1. CaGa₃Si (I4mm): PBE (remark: doubtful: the cell and its end members may not have kept one structure) CaGa₄–CaSi₄ mixing energy (C2/m endmembers as reference) 13.06 meV per atom